First-principles data

According to r2SCAN, tetragonal Ni₃RhPt₂ (space group P4/mmm) has an unscreened free-carrier plasma energy ħω_p of 6.62 eV, an unscreened plasma energy (minimum over polarisation directions) of 5.68 eV, a lowest-energy plasmon of 22.95 eV, a Q_LSP (−ε′/ε″) at 633 nm of 0.70, an absorptance averaged over the solar spectrum in the opaque limit of 26 % and a daylight transmittance of a 10 nm film of 17 %.

According to r2SCAN, Sr3Ge2Si2 (space group C2/m) has a Fermi-level density of states of 0.27 per eV per atom.